{"formula": "alpha-quartz silica", "sg": "#154", "case": "V(Si)-V(O) pair, charge -2", "xc": "r²SCAN", "remark": "such values missed their lab check", "initial-state shift in O 1s core-electron binding energy (ΔCEBE) from its perfect-crystal value, for a single atom 0.7 Å from the defect center [eV]": -1.43, "initial-state shift in O 1s core-electron binding energy (ΔCEBE) from its perfect-crystal value, for a single atom 2.1 Å from the defect center [eV]": -1.36, "initial-state shift in O 1s core-electron binding energy (ΔCEBE) from its perfect-crystal value, for a single atom 2.3 Å from the defect center [eV]": -2.15, "initial-state shift in O 1s core-electron binding energy (ΔCEBE) from its perfect-crystal value, for a single atom 3.1 Å from the defect center [eV]": -1.37, "initial-state shift in O 1s core-electron binding energy (ΔCEBE) from its perfect-crystal value, for a single atom 3.2 Å from the defect center [eV]": -2.02, "initial-state O 1s core-level binding-energy shift relative to the perfect crystal (single atom 3.3 Å from the defect center, lower value of the 2 inequivalent sites at that distance) [eV]": -1.13}
{"formula": "amorphous InGaZnO4 generated with a cooling rate of 3 K/ps", "case": "Zn atom (bonded to 4 O; to 5 O without the defect; 3.50 Å from the defect) at an O vacancy holding two H (charge 0; as two H on metals; the missing O was bonded to 1 In, 1 Ga and 1 Zn; nearest metals Zn at 2.1 Å, In at 2.1 Å, Zn at 2.7 Å, Ga at 3.0 Å and Ga at 3.1 Å)", "xc": "HSE06 on r2SCAN geometries", "remark": "such values missed their lab check; a learned potential made the glass", "zinc-67 quadrupolar coupling C_Q [MHz]": 13.6}